Computed values

At the r2SCAN+rVV10 level, the short-circuited CoSi₂(111)/wz-Al₀.₆₇Sc₀.₃₃N(0001)/CoSi₂(111) heterostructure with each electrode terminated by its Si plane (8 cation planes thick, ordered alloy with zigzag chains of the rarer cation, fluorite-type CoSi2 strained to fit the film, abrupt single-domain model, polarized from bottom to top, with one N vacancy in the outermost layer at the bottom interface, one per 83 Å², neutral cell) (remark: not checked against measurements; an electrode reconstructed) shows a distance from the emptied site to the nearest Si (after relaxation) of 2.66 Å, a distance from the emptied site to the nearest Sc (after relaxation) of 1.68 Å, a distance from the emptied site to the nearest N (after relaxation) of 2.37 Å, a distance from the emptied site to the nearest Co (after relaxation) of 2.44 Å and a distance from the emptied site to the nearest Al (after relaxation) of 1.71 Å.